With r²SCAN, we obtain for monoclinic Na<sub>2</sub>C<sub>3</sub>O<sub>2</sub> [No. 15] (remark: without LO-TO splitting) a highest zone-center phonon frequency of 2067 cm⁻¹. Calculations on ZnFeCrO4 [Imma] with r2SCAN+U (remark: without LO-TO splitting) yield a highest zone-center phonon frequency of 674 cm⁻¹. With r2SCAN+U, we obtain for orthorhombic Mg<sub>3</sub>MnO<sub>4</sub> [No. 47] (remark: without LO-TO splitting) a highest zone-center phonon frequency of 589 cm⁻¹. With r²SCAN, we obtain for tetragonal CaIn [No. 139] (remark: without LO-TO splitting) a highest zone-center phonon frequency of 199 cm⁻¹.